Calculated properties

[PBEsol] AcLi3Sb2 [P-3m1, no. 164], on the lattice of Li3AcBi2: K0 = 34 GPa